DFT results

## Al₂CoRh₂MnTi₂ (No. 115)
N12 results
electronic DOS in a window of about ±0.2 eV centered on the Fermi energy: 0.300 states/eV per atom

## Pd₄Si (palladium silicide) (No. 129), +3.6% shear strain between [100] and [001]
r2SCAN meta-GGA results
electronic DOS in a window of about ±0.2 eV centered on the Fermi energy: 0.365 states/eV per atom
strain energy: 3.174 meV per atom
τ_shear: 1.830 GPa

## AgTiBi2Te4 (P2/m), at 2 GPa
DFT (PBEsol) results
remark: doubtful
electronic DOS in a window of about ±0.2 eV centered on the Fermi energy: 0.620 states/eV per atom

## Hf5Mn4Cu (P4/mmm)
N12 results
electronic DOS in a window of about ±0.2 eV centered on the Fermi energy: 1.034 states/eV per atom
degree of spin polarisation around E_F: -32.70 %
maximum site-projected spin moment: 0.761 μ_B

## NiPtCu6 (P4/mmm)
HSE06 hybrid DFT results
electronic DOS in a window of about ±0.2 eV centered on the Fermi energy: 0.261 states/eV per atom

## In₃Ga₂P₅ (indium gallium phosphide) (No. 166)
r2SCAN meta-GGA results
electronic DOS in a window of about ±0.2 eV centered on the Fermi energy: 0.457 states/eV per atom

## IrPt₂PdSi₄ (iridium platinum palladium silicide) (No. 6), +2% biaxial strain in the (010) plane, other dimensions held
DFT (PBEsol) results
electronic DOS in a window of about ±0.2 eV centered on the Fermi energy: 0.240 states/eV per atom
strain energy: 15.57 meV per atom
⟨σ_∥⟩ (tension positive): 8.055 GPa

## VPbO2 (R-3m)
r2SCAN meta-GGA results
electronic DOS in a window of about ±0.2 eV centered on the Fermi energy: 0.525 states/eV per atom
⟨v_F⟩: 2.889 10⁵ m/s
degree of spin polarisation around E_F: 86.24 %

## intermetallic Ti₂Ni₄InGa (No. 123)
HSEsol results
remark: doubtful: it relaxed to a cell whose proportions differ from the given one's by over 8%
electronic DOS in a window of about ±0.2 eV centered on the Fermi energy: 0.570 states/eV per atom

## intermetallic Ni₃Ag₂Cu₂ (No. 12)
SOGGA results
electronic DOS in a window of about ±0.2 eV centered on the Fermi energy: 0.853 states/eV per atom
degree of spin polarisation around E_F: -48.77 %
maximum site-projected spin moment: 0.414 μ_B

## intermetallic Au₂Cu₃NiIn₂ (No. 38)
MS-B86bl results
electronic DOS in a window of about ±0.2 eV centered on the Fermi energy: 0.367 states/eV per atom

## LaRhAuGa2 (P4/nmm)
r2SCAN meta-GGA results
electronic DOS in a window of about ±0.2 eV centered on the Fermi energy: 0.736 states/eV per atom

## Ti (P6/mmm)
optB88-vdW results
remark: doubtful: the average over energy may be far from the value at the Fermi level itself, and can even change the other way
electronic DOS in a window of about ±0.2 eV centered on the Fermi energy: 1.071 states/eV per atom

## CeSi2 (I41/amd), on the lattice of PuSi2
r2SCAN meta-GGA results
electronic DOS in a window of about ±0.2 eV centered on the Fermi energy: 1.449 states/eV per atom

## MoTa₂Ge₂Si₄ (No. 5)
DFT (PBEsol) results
electronic DOS in a window of about ±0.2 eV centered on the Fermi energy: 0.325 states/eV per atom

## Al₂NiIr₂CoHf₂ (No. 115)
r2SCAN meta-GGA results
electronic DOS in a window of about ±0.2 eV centered on the Fermi energy: 0.414 states/eV per atom
degree of spin polarisation around E_F: 32.89 %
Hill-averaged shear modulus G_H: 73.77 GPa
Young's modulus (Voigt–Reuss–Hill average): 197.0 GPa
C11: 318.4 GPa
C12: 113.7 GPa